Simulation summary

Q: What does PBE+D3(BJ) give for the neutral Cu interstitial in spinel zinc indate [Fd-3m] (28-atom cell, from the pure elements) (remark: doubtful: it includes the strain energy of another functional's geometry)?
A: The formation energy E_f is 2.70 eV.

Task: estimate the GW (G₀W₀@PBEsol) result for monoclinic ZrSi3O8 [P2/m].
Answer: calculated band-gap energy 3.35 eV

Task: estimate the RPBE result for cubic KIn3 [Fm-3m] (remark: doubtful).
Answer: electronic density of states near the Fermi level (within about 0.4 eV) 0.418 states/eV per atom

Task: estimate the PBEsol0 result for monoclinic ordered Ge0.5Si0.5O2 [P21].
Answer: calculated band-gap energy 6.58 eV

Q: What does DFT (PBE) give for tetragonal ordered BaSe0.5S0.5 [P4/mmm]?
A: The mean atomic volume is 35.1 Å³ per atom.

Q: What does DFT (PBE) give for monoclinic GeSi2N4 [P21/m]?
A: The calculated band-gap energy is 3.58 eV.

Q: What does HSE06@PBE give for an atomically thin sheet of monoclinic gallium selenide (GaSe) [C2/m] (2 layers)?
A: The electron affinity is 3.43 eV.
In the lab, GaSe (phase not stated) shows an electron affinity of 3.35 eV.

Q: What does DFT (PBEsol) give for trigonal Ag2In3 [P-3m1]?
A: The cell parameter a is 4.687 Å, the unit cell dimension c is 5.830 Å, the ρ is 8.386 g/cc, the avg. NN distance rNN is 2.841 Å and the minimum nearest-neighbour distance is 2.836 Å.